Computed values

* ordered Ge0.375Si0.625 (space group Pmm2, orthorhombic), under biaxial strain of +3% in the (001) plane: PBE0 (remark: doubtful: the step to a band edge, which was taken from another method's bands, may not hold here) computed direct band gap 1.293 eV
* GaAlN2 (space group Pmn21): HSE06@PBE computed direct band gap 4.283 eV